When a single V adatom on the Ru(0001) surface is calculated with DFT-PBEsol (remark: the same calculation in r2SCAN+rVV10 missed its lab check on barriers), the lowest hopping diffusion barrier is 0.476 eV. When a single V adatom on one-layer WS₂ is calculated with HSE06//r2SCAN+rVV10 (remark: the same calculation in r2SCAN+rVV10 missed its lab check on barriers), the lowest hopping diffusion barrier is 0.421 eV. When a single O adatom on bare CoSi2(111), ending in a Si-Co-Si trilayer is calculated with RPBE (remark: the same calculation in r2SCAN+rVV10 missed its lab check on barriers), the lowest hopping diffusion barrier is 0.487 eV. We ran r2SCAN+rVV10 on an isolated Al adatom on Mo(110) under 1.5% biaxial tensile strain (remark: not checked against measurements) and found that its lowest hopping diffusion barrier is 0.500 eV. We ran r2SCAN+rVV10 on Al_1 on monolayer MoTe₂ (remark: this method missed its lab check on barriers) and found that its lowest hopping diffusion barrier is 0.258 eV. When Os/Pd(100) (single adatom) is calculated with r2SCAN+rVV10 (remark: this method missed its lab check on barriers; the adatom is metastable, as it's lower once it enters or rearranges the surface; the slab's magnetism may be an artefact), the lowest hopping diffusion barrier is 1.370 eV and the activation energy for adatom exchange with a surface atom is 0.418 eV. We ran DFT-PBEsol on Bi/Hf(0001) (single adatom) (remark: the same calculation in r2SCAN+rVV10 missed its lab check on barriers) and found that its lowest hopping diffusion barrier is 0.096 eV. When a single Y adatom on Ir(111) is calculated with r2SCAN+rVV10 (remark: this method missed its lab check on barriers), the lowest hopping diffusion barrier is 0.249 eV. When Y/Ta(110) (single adatom) is calculated with RPBE (remark: the same calculation in r2SCAN+rVV10 missed its lab check on barriers), the lowest hopping diffusion barrier is 0.113 eV. We ran r2SCAN+rVV10 on a single P atom adsorbed on monolayer 1T-SnS₂ (remark: this method missed its lab check on barriers; may depend on the cell and k-mesh) and found that its lowest hopping diffusion barrier is 0.291 eV. When Mg/Rh(100) (single adatom) is calculated with r2SCAN+rVV10 (remark: this method missed its lab check on barriers; the program warned about an electronic state), the lowest hopping diffusion barrier is 0.538 eV. We ran r2SCAN+rVV10 on Si/Au(111) (single adatom) (remark: this method missed its lab check on barriers) and found that its lowest hopping diffusion barrier is 0.206 eV and its activation energy for adatom exchange with a surface atom is 0.387 eV. When one adsorbed Y atom on the bare (101̄0) surface of GaN is calculated with HSE06//r2SCAN+rVV10 (remark: the same calculation in r2SCAN+rVV10 missed its lab check on barriers; the adatom is metastable, as it's lower once it enters or rearranges the surface), the lowest hopping diffusion barrier is 0.848 eV and the hopping barrier in the direction with the second-lowest diffusion barrier is 2.968 eV. We ran rev-vdW-DF2 on an individual aluminum atom adsorbed on TiN(111) with a full fluorine adlayer continuing the nitrogen sublattice (remark: the same calculation in r2SCAN+rVV10 missed its lab check on barriers; the adatom is metastable, as it's lower once it enters or rearranges the surface; an idealized termination) and found that its lowest hopping diffusion barrier is 0.053 eV. We ran RPBE on a single Sn adatom on Nb(110) (remark: the same calculation in r2SCAN+rVV10 missed its lab check on barriers) and found that its lowest hopping diffusion barrier is 0.231 eV. When an isolated Al adatom on clean β-Si₃N₄(0001) is calculated with r2SCAN+rVV10 (remark: this method missed its lab check on barriers; the search for paths was incomplete; a saddle lies slightly off the traced path; it lies within the top layers, so is no ordinary adatom; the program warned about an electronic state; the surface is metastable, as it has a lower form), the lowest hopping diffusion barrier is 1.623 eV. When a single Ni adatom on Ti(0001) under 1.5% of biaxial tension is calculated with RPBE (remark: not checked against measurements; the adatom is metastable, as it's lower once it enters or rearranges the surface), the lowest hopping diffusion barrier is 0.149 eV. We ran r2SCAN+rVV10 on one adsorbed Ti atom on the bare (110) surface of RuAl (remark: this method missed its lab check on barriers; the program warned about an electronic state; the slab's magnetism may be an artefact) and found that its lowest hopping diffusion barrier is 1.139 eV and its hopping barrier in the direction with the second-lowest diffusion barrier is 1.255 eV. We ran r2SCAN+rVV10 on a single Ni adatom on monolayer MoSe2 (remark: this method missed its lab check on barriers) and found that its lowest hopping diffusion barrier is 0.980 eV. We ran r2SCAN+rVV10 on a single Al adatom on Cu(110) under 1.5% of biaxial tension (remark: not checked against measurements) and found that its lowest hopping diffusion barrier is 0.197 eV, its hopping barrier in the direction with the second-lowest diffusion barrier is 1.133 eV and its activation energy for adatom exchange with a surface atom is 0.222 eV. We ran RPBE on W/Os(0001) (single adatom) (remark: the same calculation in r2SCAN+rVV10 missed its lab check on barriers) and found that its lowest hopping diffusion barrier is 0.674 eV. We ran r2SCAN+rVV10 on a single W adatom on the Al_0.75Ta_0.25 top layer of Al(111) (remark: not checked against measurements; the adatom is metastable, as it's lower once it enters or rearranges the surface; the added element's arrangement is assumed) and found that its lowest hopping diffusion barrier is 0.900 eV and its activation energy for adatom exchange with a surface atom is 1.041 eV. When an isolated Pt adatom on Cl-passivated Si(111) with one Cl per top-layer Si atom is calculated with DFT-PBEsol (remark: the same calculation in r2SCAN+rVV10 missed its lab check on barriers; the adatom is metastable, as it's lower once it enters or rearranges the surface; it may sink or react before it hops; it lies within the top layers, so is no ordinary adatom; the saddle lies beneath the surface), the lowest hopping diffusion barrier is 0.254 eV. We ran rev-vdW-DF2 on a single Re adatom on diamond(111), with one H on each top C atom (remark: the same calculation in r2SCAN+rVV10 missed its lab check on barriers; it may desorb before it hops; the adatom is metastable, as it's lower once it enters or rearranges the surface; it may sink or react before it hops; it has partly or wholly broken a bond of the surface; assumes that the spin changes freely along the path) and found that its lowest hopping diffusion barrier is 0.863 eV.